YP(100) [Fm-3m] on top of Au(100) [Fm-3m]; r2SCAN+rVV10; work of separation (WoS) 1.73 J/m²; shortest nearest-neighbor distance across the interface 2.49 Å; CPD -1.07 eV
YOF(0001) [R-3m] on KLuS2(0001) [R-3m]; r2SCAN+rVV10 with HSE06 band edges; band offset VBM(film) − VBM(substrate) -4.60 eV; band offset CBM(film) − CBM(substrate) -1.22 eV
MgTe0.75S0.25/Cd0.9375Zn0.0625Te heterojunction (substrate: MgTe0.75S0.25(001)); HSE06 + spin-orbit coupling; band offset CBM(second layer) − CBM(first layer) -0.689 eV; band offset VBM(first layer) − VBM(second layer) -0.872 eV; calculated band gap Eg of the first layer 2.80 eV; calculated band gap Eg of the second layer 1.24 eV
P4/mbm YB4(100) on R3m Sb2TeSe2(0001); r2SCAN+rVV10 (remark: this method failed a lab check: work of separation); work of separation (WoS) 1.60 J/m²
P63/mmc CuS(0001) on C2/m Lu2Si2O7(110); r2SCAN+rVV10; shortest nearest-neighbor distance across the interface 2.08 Å
Sr0.5Ba0.5ZrO3/SrZrO3 heterojunction (substrate: SrZr0.25Sn0.75O3(001)); a dielectric-dependent hybrid + spin-orbit coupling (remark: this method failed a lab check: barrier for electrons); band offset CBM(second layer) − CBM(first layer) 0.262 eV
NiAl(110) [Pm-3m] on top of LiGa(110) [Fd-3m]; r2SCAN+rVV10; work of separation (WoS) 2.02 J/m²; shortest nearest-neighbor distance across the interface 2.43 Å; CPD 0.834 eV
Ni3P(100) [I-4] on a CuPN2(101) [I-42d] substrate; r2SCAN+rVV10 with HSE06 band edges (remark: this method failed a lab check: a barrier's change between two metals on one substrate); Schottky barrier height for electrons 2.05 eV; Schottky barrier height for holes 1.24 eV
Sn(100) on TiC(001) (rock salt structure); r2SCAN+rVV10; interfacial cleavage energy 1.56 J/m²; W_adh (upper limit 2 × metal surface energy) 1.19 J/m²; contact angle θ 0 degrees; equilibrium interface separation deq 2.32 Å
I-42d CdSnP2(110) on Fd-3m Ge(110); r2SCAN+rVV10 with HSE06 band edges; band offset VBM(film) − VBM(substrate) -0.843 eV; band offset CBM(film) − CBM(substrate) -0.314 eV
Ca3Ba on amorphous HfO2; DFT (r2SCAN) (remark: a learned potential made the glass); work function Φ of the detached electrode 2.66 eV
Fm-3m YN(100) on Pna21 MgGeN2(100); r2SCAN+rVV10 with HSE06 band edges; band offset VBM(film) − VBM(substrate) 1.66 eV; band offset CBM(film) − CBM(substrate) -1.44 eV